Computed values

According to r²SCAN, TaN (space group P-6m2) has a lattice constant a of 2.936 Å and a lattice constant c of 2.885 Å.
According to ωB97M-V//r2SCAN+rVV10, the reaction N-H* + Ru(EtCp)2 → N-Ru(EtCp)* + EtCpH (Ru(EtCp)2 = bis(ethylcyclopentadienyl)ruthenium) at a full inhibitor layer of 1,2,4-triazole (bound by triazole + NH2* → C2H2N3* + NH3; 3.4 per nm²), less one molecule per cell, on amorphous Si3N4 with 4.3 NH2 and 4.3 NH per nm² (1.16 nm² cell) (remark: not checked against measurements; its edge-sharing tetrahedra may be unusually reactive; one patch of a glass that a learned potential made; the slab has a lower form) has a transition-state energy (relative to the separated reactants) of 2.27 eV, an activation barrier (from the adsorbed state) of 3.59 eV, a shift of the transition-state energy by the inhibitor (inhibited less uninhibited surface, each at its best site) of 0.28 eV, a reaction energy (from the separated reactants to the adsorbed products) of 1.21 eV and a reaction energy (from the separated reactants to the separated products) of 1.96 eV.